{"formula": "NH2/NH-terminated amorphous Si3N4 (4.3 NH2/nm², 4.3 NH/nm²)", "case": "reaction N-H* + IMe → N* and (IMe·H)* (IMe = 1,3-dimethylimidazol-2-ylidene), simulation cell cross-section 1.16 nm²", "xc": "ωB97M-V//r²SCAN+rVV10", "remark": "r2SCAN+rVV10 missed its lab check on barriers; its edge-sharing tetrahedra may be unusually reactive; one patch of a glass that a learned potential made; the slab has a lower form", "activation barrier (from the adsorbed state) [eV]": 0.63, "transition-state energy (relative to the separated reactants) [eV]": -0.38}
{"formula": "gas-phase reaction Ru(CH2CHCHCH2)(PhEt) → Ru(PhEt) + CH2CHCHCH2", "case": "PhEt: ethylbenzene", "xc": "r²SCAN-D4//PBE0-D3(BJ)", "remark": "not checked against measurements", "reaction enthalpy at 298 K [kJ/mol]": 362.1}
{"formula": "anti-aligned SnS2 bilayer in the AbC AcB registry", "case": "under +4% biaxial strain, stacking listed bottom to top, anions in uppercase", "xc": "rev-vdW-DF2 with spin-orbit coupling", "remark": "not checked against measurements", "mean electrostatic potential at the upper layer's atoms minus the lower's [mV]": 35.7}
{"formula": "MgF2(110)", "case": "reaction Mg* + F* + Hacac(g) → Mg(acac)* + HF(g) at a top Mg atom (originally bonded to 5 F), 1.58 nm² cell", "xc": "ωB97M-V//r²SCAN+rVV10", "remark": "not checked against measurements", "reaction energy of the ligand's uptake [eV]": -0.45}
{"formula": "gas-phase ion-pair formation e⁻ + GaH(OMe)2 → Ga(OMe)2⁺ + H⁻ + e⁻", "xc": "PBE0-D3(BJ)//ωB97X-D3(BJ)", "remark": "not checked against measurements", "thermochemical threshold energy at 0 K [eV]": 10.08}
{"formula": "wurtzite GaN with 16.7% Be and 16.7% Sn on the cation sublattice", "case": "zero stress, single Ga32Be8Sn8N48 SQS, lowest-energy unconstrained switching path found, 48 f.u. reversed", "xc": "r²SCAN+rVV10", "remark": "not checked against measurements", "switching barrier [meV per formula unit]": 100.6}
{"formula": "amorphous In-Ga-Zn oxide (In:Ga:Zn = 1:3:2)", "case": "Ga atom (neighbours O at 1.84, 1.86 and 1.91 Å; H at 1.60 Å; nearest metal Ga at 2.84 Å; 1.6 Å from the defect) at an O vacancy holding one H (charge +1; as H on metal; the missing O was bonded to 1 In and 3 Ga; nearest metals Ga at 1.6 Å, Ga at 2.3 Å, In at 2.4 Å, Ga at 2.5 Å and Ga at 3.1 Å)", "xc": "r²SCAN", "remark": "not checked against measurements; a learned potential made the glass; without the cell's charged background, about 0.2 eV higher per unit of positive charge; with the core hole its sign may differ", "initial-state Ga 1s binding-energy shift (relative to its element's mean in the defect-free film) [eV]": 0.35, "initial-state Ga 1s binding-energy shift (relative to the same atom without the defect) [eV]": 0.20}
{"formula": "clean (0001) facet of Ru", "case": "reaction Hf(NEtMe)4 → C12H31HfN4* + H* (by C-H scission; Hf(NEtMe)4 = tetrakis(ethylmethylamido)hafnium) at a full inhibitor layer of trimethoxy(propyl)silane (bound by Si(nPr)(OMe)3 → SiC6H15O3* + ½ H2; 1.9 per nm²), 1.57 nm² periodic slab, gas held at 10 Pa", "xc": "transition-state theory on optB88-vdW//r²SCAN+rVV10", "remark": "not checked against measurements; an unconfirmed saddle; assumes that the H is carried off; the inhibitors move aside, over an unknown barrier; with estimated vibrations", "log10 of the net rate per site in s⁻¹, ignoring competing reactions (150 °C)": -7.9, "log10 of the net rate per site in s⁻¹, ignoring competing reactions (250 °C)": -7.7, "log10 of the net rate per site in s⁻¹, ignoring competing reactions (350 °C)": -7.6}